VSn2O6 (C2/m) | LAK (remark: doubtful: it includes the strain energy of another functional's geometry) | SnO₂–VO₂ mixing energy (C2/m endmembers as reference): 25.06 meV/atom